When Fe3Co2 [R-3m] is calculated with DFT (r2SCAN), the lightness in the CIE L*a*b* color space is 76, the redness (a*) is 3, the CIELAB yellow-blue coordinate b* is -1 and the CIELAB chroma is 3. When NbNi12Sn3 [P4/mmm] is calculated with DFT (r2SCAN), the lightness in the CIE L*a*b* color space is 82, the redness (a*) is 3, the CIELAB yellow-blue coordinate b* is 5 and the CIELAB chroma is 6. When Sc2ZrSnB [P4/mmm] is calculated with DFT (r2SCAN), the lightness in the CIE L*a*b* color space is 76, the redness (a*) is 2, the CIELAB yellow-blue coordinate b* is -2 and the CIELAB chroma is 2. We ran DFT (r2SCAN) on PdAsSe [P21/c] and found that its lightness in the CIE L*a*b* color space is 75, its redness (a*) is 0.00, its CIELAB yellow-blue coordinate b* is -3 and its CIELAB chroma is 3. We ran DFT (r2SCAN) on Sr3Au4 [Immm] and found that its lightness in the CIE L*a*b* color space is 73, its redness (a*) is 1, its CIELAB yellow-blue coordinate b* is -5 and its CIELAB chroma is 5. We ran DFT (r2SCAN) on LaRuZn [P-62m] and found that its lightness in the CIE L*a*b* color space is 84, its redness (a*) is 1, its CIELAB yellow-blue coordinate b* is 4 and its CIELAB chroma is 5. We ran DFT (r2SCAN) on Hf6RhAs2 [P-62m] and found that its lightness in the CIE L*a*b* color space is 78, its redness (a*) is 3, its CIELAB yellow-blue coordinate b* is 3 and its CIELAB chroma is 4. When Sc4IrAl3 [Pmmm] is calculated with DFT (r2SCAN), the lightness in the CIE L*a*b* color space is 80, the redness (a*) is -1, the CIELAB yellow-blue coordinate b* is 2 and the CIELAB chroma is 2. When SrMg2AuSi [I4mm] is calculated with DFT (r2SCAN), the lightness in the CIE L*a*b* color space is 80, the redness (a*) is -4, the CIELAB yellow-blue coordinate b* is -1 and the CIELAB chroma is 5. We ran DFT (r2SCAN) on LaRhAsF [P4/nmm] and found that its lightness in the CIE L*a*b* color space is 72, its redness (a*) is 3, its CIELAB yellow-blue coordinate b* is -6 and its CIELAB chroma is 7. We ran DFT (r2SCAN) on BaMg2Ge [P4/nmm] and found that its lightness in the CIE L*a*b* color space is 76, its redness (a*) is -1, its CIELAB yellow-blue coordinate b* is -2 and its CIELAB chroma is 3. When Sc2Pt6B [R-3m] is calculated with DFT (r2SCAN), the lightness in the CIE L*a*b* color space is 80, the redness (a*) is 1, the CIELAB yellow-blue coordinate b* is 0.00 and the CIELAB chroma is 1.